r2SCAN+rVV10 gives C6H4Ag2N4 in P2_1/c an electron mass parallel to the b-axis of 0.94 mₑ, an effective electron mass along c* of 1.7 mₑ and an electron effective mass along the a axis of 7.6 mₑ. DFT (r2SCAN) gives the calcium bismuth hafnium oxide Ca2BiHfO6 in R3 an effective mass of electrons in the (001) plane of 3.9 mₑ and an effective electron mass in the c direction of 3.4 mₑ. DFT (r2SCAN) predicts that Ag3OsCl2F6 in C2/m has an electron effective mass along a direction 15° from [101] of 25 mₑ. r2SCAN+rVV10 gives the cesium sodium aluminum arsenide Cs2NaAlAs2 in Ibam an effective electron mass in the c direction of 0.44 mₑ, an electron effective mass along the a axis of 0.48 mₑ and an electron mass parallel to the b-axis of 1.5 mₑ. r2SCAN+rVV10 predicts that the lead cadmium chloride PbCd2Cl6 in P-31m has an effective mass of electrons in the (001) plane of 1.0 mₑ and an effective electron mass in the c direction of 0.54 mₑ. r2SCAN+U predicts that Tl2Co(SeO4)2·6H2O in P21/c has an electron effective mass along a direction 4° from [101] of 1.9 mₑ, an electron effective mass along a direction 19° from [10−1] of 3.0 mₑ and an electron mass parallel to the b-axis of 4.2 mₑ. r2SCAN+U predicts that ferrobustamite (CaFeSi2O6) has an electron effective mass along a direction 19° from [100] of 0.51 mₑ, an electron effective mass along a direction 16° from [11−1] of 0.53 mₑ and an electron effective mass along a direction 12° from [1−1−1] of 0.54 mₑ. DFT (r2SCAN) gives the barium yttrium ruthenium oxide Ba4YRu3O12 in Cm an electron mass parallel to the b-axis of 3.1 mₑ and an effective electron mass m*_e (∥ [101]) of 24 mₑ. DFT (r2SCAN) gives DyWO4Br in P-1 an electron effective mass along a direction 23° from [1−11] of 1.3 mₑ, an effective mass of electrons at an angle of 19° to the normal of the (100) plane of 1.8 mₑ and an electron effective mass along a direction 9° from [011] of 2.1 mₑ. r2SCAN+U predicts that the potassium cerium bromide KCeBr3 in C2/m has an electron mass parallel to the b-axis of 2.5 mₑ and an electron effective mass along the a axis of 15 mₑ. DFT (r2SCAN) predicts that the rubidium chromium rhodium oxide RbCr2RhO8 in C2/m has an electron effective mass along the a axis of 0.82 mₑ, an electron mass parallel to the b-axis of 0.95 mₑ and an effective electron mass along c* of 37 mₑ. r2SCAN+rVV10 predicts that Ra4TeSe3 in Pmmm has an electron mass parallel to the b-axis of 0.41 mₑ, an electron effective mass along the a axis of 0.45 mₑ and an effective electron mass in the c direction of 0.45 mₑ.